| compound | symmetry | case | theory | result |
|---|---|---|---|---|
| W7MoS16 | R3m | (11-20) surface | r2SCAN+rVV10 | surface energy 2.32 J m-2 |
| hexagonal Ta3GaC2 (10-10) | #194 | - | the study of adsorption in HSE06 (starting from r2SCAN's structures) | E_ads(H) from HSE06 -0.20 eV; E_ads(N) from HSE06 -1.25 eV; HSE06 adsorption energy of H relative to that of N 1.055 eV |
| CaFe4B4 | P42/n | - | DFT (r2SCAN) | density 5.35 g/cm^3; energy relative to competing phases 37 meV atom⁻¹; cohesive energy of the solid 5.31 eV per atom; N(EF) 0.15 per eV per atom |
| orthorhombic GdInO3 (gadolinium indate) | #73 | - | DFT (r2SCAN) | incompressibility 150 GPa |